Crystal & Symmetry & Case & Theory & Remark & Result \\
\hline
oxygen vacancy near the a-SiO$_2$/a-InGaZnO$_4$ interface (model 2) & - & distance to interface 2 = 2.1 Å, in a-InGaZnO$_4$, nearest neighbors 1 × Ga, 2 × In, 1 × Zn & r2SCAN meta-GGA & one site in one model; shallow levels aren't counted; a lower structure may be missing & stable charge across the gap of amorphous InGaZnO4 2 e \\
the gas-phase reaction Ti2Br8 → 2 TiBr4 & - & - & r2SCAN+rVV10//PBE0-D3(BJ) & not checked against measurements & dissociation enthalpy at 298 K 10.6 kJ/mol \\
perovskite SrTiO$_3$:Zn,La (1 Zn_Ti + 2 La_Sr per 8 f.u.) & - & most favorable arrangement found, cell and ions relaxed, space group P1, referred to pseudo-cubic axes a ≤ b ≤ c & PBEsol on r2SCAN+rVV10 geometries & not checked against measurements & mean Born effective charge of O along a -3.00 e; mean Born effective charge of O along b -3.04 e; mean Born effective charge of O along c -3.03 e \\
amorphous InGaZnO4 of low density (4.75 g/cm³) & - & O atom (bonded to 3 In; 3.38 Å from the defect) at interstitial H (charge +1; as a hydroxyl; nearest metals In at 2.7 Å, In at 2.8 Å, Zn at 2.9 Å, In at 3.2 Å and In at 3.6 Å) & HSE06 on r2SCAN geometries & such values missed their lab check; a learned potential made the glass; includes a lasting rearrangement of the glass; the sign means little, as η is near 1 & quadrupole coupling C_Q of ¹⁷O -4.06 MHz \\
the aqueous oxidation of the Si-H bond of Si(SiH3)3-H (a cluster model of silicon) by H2SO5 & - & 3 further explicit waters, etchant at 1 mol/L, its parts already together, one-step oxidation & LC-ωPBE-D3(BJ)/SMD//B3LYP-D4 & this method missed its lab check & Gibbs energy of the reactant complex relative to the separated reactants (25 °C) 36.0 kJ/mol; Gibbs energy of the transition state relative to the separated reactants (Si-O forms, H-O forms, Si-H breaks, O-O breaks and H transfer, 25 °C) 157.3 kJ/mol; Gibbs energy of the product complex relative to the separated reactants (25 °C) -402.2 kJ/mol \\
bare Ru(0001) & - & reaction AlMe3 → AlMe2* + Me* (AlMe3 = trimethylaluminium) at a full inhibitor layer of bis(dimethylamino)dimethylsilane (bound by SiMe2(NMe2)2 → SiC6H17N2* + ½ H2; 1.9 per nm²), 1.57 nm² cell, gas at 10 Pa & transition-state theory on r2SCAN+rVV10 & not checked against measurements; from a constrained structure, not a true saddle; the inhibitors move aside, over an unknown barrier; the top may be a constrained point on the way into the layer; with estimated vibrations & log10 of the prefactor of the reaction from the adsorbed state in s⁻¹ (250 °C) 13.1; log10 of the rate constant of the reaction from the adsorbed state in s⁻¹ (250 °C) 4.4 \\
Ge–Ge bond-breaking reaction between water and GeH(GeH$_3$)(SiH$_3$)-GeH$_3$ (a cluster representing SiGe) under aqueous conditions & - & competing direct path, no adduct formed, not the lowest path found, 3 extra explicit waters, pure water & PBE0-D3(BJ)/SMD//B3LYP-D4 & this method missed its lab check; rough, as a constrained structure stands in for a saddle; ωB97M-V's barriers for Ge and SiGe are far above those from measured etch rates & Gibbs energy barrier at 25 °C (largest rise from the reactants or any minimum reached first) 176.8 kJ/mol \\
the reaction Al(N(CH3)2)Cl2* → Al(N(CH3)2)Cl* + Cl* on Al-terminated θ-CuAl2(001) & - & - & harmonic transition-state theory on rev-vdW-DF2 & this method missed its lab check on barriers & log10 of the forward rate constant in s⁻¹ (200 °C) 9.6; log10 of the forward rate constant in s⁻¹ (300 °C) 10.2; log10 of the forward rate constant in s⁻¹ (400 °C) 10.6; log10 of the backward rate constant in s⁻¹ (300 °C, per site at unit coverages) 9.8; log10 of the reaction probability per collision from the gas (300 °C) 0.0 \\
gas-phase dissociative electron attachment e⁻ + Al(nPr)Cl → Al(nPr) + Cl⁻ & - & - & r2SCAN-D4//ωB97X-D3(BJ) & not checked against measurements & thermochemical threshold energy at 0 K 0.46 eV \\
initially unpassivated RuAl(110) with hydrogen adsorbed to an areal density of 12.0 atoms/nm² & - & A = 1.00 nm² per surface cell & r2SCAN+rVV10 & from a provisional projection; r2SCAN+rVV10's magnetism here may be an artefact & mean ICOHP of the intact back bonds to Ru before the modification (surface Al bonded to 1 H of the added atoms) -1.89 eV; mean ICOHP of the intact back bonds to Ru after the modification (surface Al bonded to 1 H of the added atoms) -1.74 eV \\
N vacancy near the Si$_3$N$_4$/polar-GaN interfaces & - & GaN (000$\bar{1}$) N-face against Si$_3$N$_4$, interface 2, 6.0 Å into GaN, site bonded to 4 Ga & HISS & one site in one model; the same calculation in HSE06 missed its lab check & effective correlation energy U (charge +2) -0.03 eV; effective correlation energy U (charge +1) 2.88 eV; effective correlation energy U (charge 0) 0.10 eV \\
diamond cubic Si & Fd-3m & Sn on Si's site next to interstitial N, charge +1, Cs symmetry, local vibrational mode: the highest of 3 & PBEsol at r2SCAN's lattice & the structure may be metastable in r2SCAN & harmonic wavenumber (64-site cell, one k-point) 922 cm-1 \\
Ta2N & P-31m & Cu on N's site, the lowest of the inequivalent sites & optB86b-vdW on r2SCAN geometries & not checked against measurements & solution energy (against bulk Cu and N2) 6.38 eV \\
GaP & - & point defect $\mathrm{Ta_{Ga}}$ & r2SCAN meta-GGA & the spin is unsure & unpaired electrons (charge +2) 0.0; unpaired electrons (charge +1) 1; unpaired electrons (charge 0) 2; local moment on the Ta atom (charge +1, in its PAW sphere) 0.59 μB; local moment on the Ta atom (charge 0, in its PAW sphere) 1.08 μB \\
one Bi atom on free-standing monolayer 1H-MoS2 with two neighbouring S vacancies in the upper face & - & at the transition state for passing through & r2SCAN+rVV10 & - & deformation energy of the sheet 7.40 eV \\
amorphous Ga-Zn oxide (Ga:Zn = 5:1) & - & Ga atom (bonded to 5 O at 1.77 to 2.15 Å), defect-free, quenched sample 1 & LAK on r2SCAN geometries & such values missed their lab check; a learned potential made the glass & quadrupole coupling C_Q of ⁷¹Ga 20.4 MHz \\
a-In–Ga–Zn–O with cation ratio In:Ga:Zn = 2:1:2 & - & Zn atom (neighbours O at 1.98, 2.02 and 2.08 Å; H at 1.59 Å; nearest metal Ga at 2.78 Å; 1.59 Å from the defect) at an O vacancy holding two H (charge 0; as two H on metals; the missing O was bonded to 2 In, 1 Ga and 1 Zn; nearest metals Zn at 1.9 Å, In at 2.2 Å, Ga at 2.3 Å, In at 2.6 Å and Zn at 3.1 Å) & r2SCAN meta-GGA & such values missed their lab check; a learned potential made the glass; includes a lasting rearrangement of the glass & quadrupole coupling C_Q of ⁶⁷Zn 30.5 MHz; field-gradient asymmetry η 0.50 \\
a-Si$_4$O$_5$N$_2$ & - & reaction Si-O + H2O → Si-OH + H-O of one molecule with one Si-O bond, one representative site, d(Si–O) = 1.62 Å, ∠Si–O–Si = 128°, attacked Si bound to 4 O, leaving O to 2 Si & PBE0-D3(BJ) on r2SCAN+rVV10 geometries & barely checked against measurements; a learned potential made the glass; probably about 0.2 eV too low, to judge by coupled cluster on molecules; the highest of 2 saddles & transition-state energy (relative to the free gas and the empty glass) 1.71 eV; activation barrier (from the molecule's lowest state beside the bond) 2.11 eV \\
near-interface H interstitial at Al$_2$O$_3$ on GaN(0001) & - & depth 2.0 Å in amorphous Al$_2$O$_3$ from interface 2 (N-polar (000$\bar{1}$) GaN/a-Al$_2$O$_3$), q = +1: bonded to 1 O, q = -1: bonded to 2 Al & HISS & one site in one model; its depth differs with its charge; the same calculation in HSE06 missed its lab check & effective correlation energy U (charge 0) -3.21 eV \\
V_O with added H near the a-HfO$_2$/a-InGaZn$_4$O$_7$ interface & - & 1.8 Å into the a-InGaZn$_4$O$_7$ from interface 1 & TASK & one site in one model; a metastable level in HSE06; the glass itself may hold the carrier; the passivant doesn't stay bonded at the defect; includes a wider rearrangement of the stack; the same calculation in HSE06 missed its lab check & transition level above valence band of amorphous InGaZn4O7 (+3/+2) 2.17 eV; transition level above valence band of amorphous InGaZn4O7 (+2/+1) 1.93 eV \\
SiH$_3$I on Si/Ti-terminated Ti$_5$Si$_3$(0001) & - & - & detailed balance with unit sticking on RPBE//rev-vdW-DF2 & the same calculation in rev-vdW-DF2 missed its lab check on binding energies; its magnetic state may differ from rev-vdW-DF2's; the program warned about an electronic state; an adsorbate has partly split & log10 of the desorption rate constant in s⁻¹ (200 °C) -2.6; log10 of the desorption rate constant in s⁻¹ (300 °C) 0.8; log10 of the desorption rate constant in s⁻¹ (400 °C) 3.1 \\
H loss from cyclo[CH(SiH$_3$)CHCHCHCH]* to the surface, giving cyclo[CH(SiH$_2$)CHCHCHCH]* + H*, on Ni/Si-terminated NiSi(111) & - & - & harmonic transition-state theory on rev-vdW-DF2 & this method missed its lab check on barriers; no saddle, as the path falls straight to the products & log10 of the forward rate constant in s⁻¹ (200 °C) 9.4; log10 of the forward rate constant in s⁻¹ (300 °C) 10.0; log10 of the forward rate constant in s⁻¹ (400 °C) 10.4; log10 of the backward rate constant in s⁻¹ (300 °C, per site at unit coverages) 2.5; log10 of the reaction probability per collision from the gas (300 °C) 0.0 \\
periodic (111) heterostructure of alternating SrTiO$_3$ and CaHfO$_3$ perovskite layers & - & 1 and 1 cation planes in turn, stress-free, space group Pc, pseudocubic axes a ≤ b ≤ c & DFT (PBEsol) & not checked against measurements & lattice constant a 3.930 Å; lattice constant b 3.944 Å; lattice constant c 3.944 Å; volume per formula unit 61.13 Å³; mean bond angle at the anions that join octahedra 155.3 degrees; largest deviation of a cell angle from 90° 0.7 degrees \\
isolated Mn atom on substrate-free 1H-MoTe$_2$ single layer with a through-thickness Te divacancy, one Te atom missing from each face at the same lateral site & - & - & HSE06+rVV10 on r2SCAN+rVV10 geometries & not checked against measurements; assumes that the spin changes freely; leaving the opening costs more & barrier to pass through the sheet from its deepest site 1.03 eV \\
HfCl$_4$ on AlN(0001) carrying F at a 3:4 ratio to the top Al atoms & - & molecular adsorption, coverage 1.00 nm⁻² & RPBE-D3//r2SCAN+rVV10 & not checked against measurements; the slab has an unscreened polarization field; a bond of the surface opens & adsorption energy (negative if bound) -2.74 eV \\
aqueous half-reaction [RuF(OH)4(H2O)]⁻ + H⁺ + e⁻ ⇌ [RuF(OH)3(H2O)2]⁻ & - & - & PBE0-D3(BJ)/SMD//B3LYP-D4 with no outer waters & the same calculation in ωB97M-V/SMD missed its lab check; the method's mean absolute error on like measurements is 0.38 V & standard reduction potential vs SHE 0.18 V \\
a-SiO$_2$ (4.1 OH/nm²) & - & reaction O-[C3H9Si]* + WCl5 → O-WCl4* + [C3H9Si]Cl at a full inhibitor layer of (dimethylamino)trimethylsilane (bound by SiMe3(NMe2) + H* → SiC3H9* + C2H7N; 2.8 per nm²), less one molecule per cell,, slab cell with a surface area of 1.45 nm² & optB88-vdW//r2SCAN+rVV10 & not checked against measurements; one patch of a glass that a learned potential made; the slab has a lower form & reaction energy (from the separated reactants to the adsorbed products) -0.57 eV; reaction energy (from the separated reactants to the separated products) -0.03 eV \\
W(110) with 3.5 Cl per nm² on its terrace & - & etch step *WCl3 + *Cl → WCl4(g) (the W is an adatom, and takes Cl from the terrace), 1.13 nm² cell & RPBE//r2SCAN+rVV10 & not checked against measurements; a higher saddle may lie on the way; the open-shell product is less sure & overall barrier (largest rise from any state to a later one, desorption included) 3.91 eV \\
cubic Al & No. 225 & (111) intrinsic stacking fault, ε$_∥$ = +2% (biaxial, in-plane, tension positive) & r2SCAN meta-GGA & rough & expansion normal to the fault 0.05 Å \\
free-standing HfO$_2$ slab (parent phase: tetragonal P42/nmc, orientation: (101), cation layers: 6) & - & clean (1×2) slab, indexed to a 3.6 Å × 3.6 Å × 5.2 Å cell & LDA on r2SCAN+rVV10 geometries & not checked against measurements; it may have no barrier to the lower form; only metastable & surface energy (mean of both faces) 1.46 J/m2; energy relative to the bulk monoclinic (P21/c) phase 454.0 meV per cation; magnitude of the difference between its faces' vacuum levels 0.00 eV \\
an isolated pair of neutral Mg and Re atoms & - & lowest electronic state found, spin-unrestricted & scalar-relativistic r2SCAN & - & net number of unpaired spins (0.6 Å apart) 3; net number of unpaired spins (0.7 Å apart) 3; net number of unpaired spins (0.8 Å apart) 3; net number of unpaired spins (0.9 Å apart) 3; net number of unpaired spins (1 Å apart) 1; net number of unpaired spins (1.1 Å apart) 1 \\
Si–N bond scission by aqueous HF/CH3COOH in the SiN_x model cluster Si(NH$_2$)$_3$-N(SiH$_3$)$_2$ & - & 1 M pre-complexed etchant, +3 explicit H2O, associative route & ωB97M-V/SMD//B3LYP-D4 & this method missed its lab check & electronic energy of the third intermediate relative to the separated reactants (adduct) -141.5 kJ/mol; electronic energy of the fourth transition state relative to the separated reactants (H transfer) -131.6 kJ/mol; electronic energy of the fourth intermediate relative to the separated reactants (adduct) -145.4 kJ/mol; electronic energy of the fifth transition state relative to the separated reactants (H transfer) -119.0 kJ/mol; electronic energy of the fifth intermediate relative to the separated reactants (adduct) -143.9 kJ/mol; electronic energy of the sixth transition state relative to the separated reactants (Si-N breaks) -126.3 kJ/mol \\